DFT results

RPBE run on Ni at the Σ7 symmetric tilt GB with (321) boundary plane and [-111] rotation axis in fcc Rh, solute coverage of one atom per 0.81 nm² (remark: the same calculation in r2SCAN missed its lab check) finished: segregation energy at the most stable site, relative to a substitutional site in bulk Rh (negative = favorable segregation) = -0.24 eV